We ran r2SCAN on HSE06 geometries on a vacancy of N next to interstitial H in wurtzite AlN (P63mc) (charge -1, spin 1/2, about C1 symmetry, nucleus: Al with 3 N at 1.90 to 1.94 Å, 3.07 Å from the atom with the most spin) (remark: the isotropic part lacks core polarization) and found that its isotropic ²⁷Al hyperfine coupling a is 195 MHz and its axial ²⁷Al hyperfine coupling b (A∥ = a + 2b) is 16.7 MHz.
When wurtzite AlN with Sc on 12.5% of the cation sites (stress-free, one quasi-random Al42Sc6N48 cell) is calculated with r2SCAN+rVV10, the mean Bader charge of Al is 2.50 e, the mean Bader charge of Sc is 1.89 e and the mean Bader charge of N is -2.42 e.
We ran transition-state theory on HSE06-D3(BJ)//r2SCAN+rVV10 with a ωB97M-V cluster correction on the etch step (*O)3SiF + CF2(g) → (*O)2SiF-CF2-*O (CF2 inserting into the Si-O back bond) on (101) surface of α-cristobalite SiO2 with a single-silanol density of 4.9 nm⁻² (1.63 nm² cell) (remark: r2SCAN+rVV10 missed its lab check on barriers) and found that its log10 of the rate of crossing the barrier in s⁻¹ (from the gas at 1 Torr, per free site, 25 °C) is -10.8, its log10 of the rate of crossing the barrier in s⁻¹ (from the gas at 1 Torr, per free site, 250 °C) is -5.8, its log10 of the rate of crossing the barrier in s⁻¹ (from the gas at 1 Torr, per free site, 600 °C) is -2.9, its log10 of the rate constant of crossing the barrier in s⁻¹ (from the adsorbed state, 25 °C) is -5.9, its log10 of the rate constant of crossing the barrier in s⁻¹ (from the adsorbed state, 250 °C) is 1.4 and its log10 of the rate constant of crossing the barrier in s⁻¹ (from the adsorbed state, 600 °C) is 5.3.
We ran HSE06 on r2SCAN+rVV10 geometries on a free-standing (110) film of 4 cation layers cut from rutile (P42/mnm) TiO2 (2×1 cell, with 2 × (O added as a peroxide) on each face per 38 Å² cell) (remark: not checked against measurements) and found that its surface energy (mean of both faces, relative to the crystal and free O2 at 0 K) is 1.5 J/m², its energy change from the bare film (per O added as a peroxide, taking up O2, negative if favorable) is 1.217 eV, its magnitude of the difference between its faces' vacuum levels is 0.00 eV and its change in ionisation energy from the bare film (from the bulk band edge, mean of both faces) is 0.31 eV.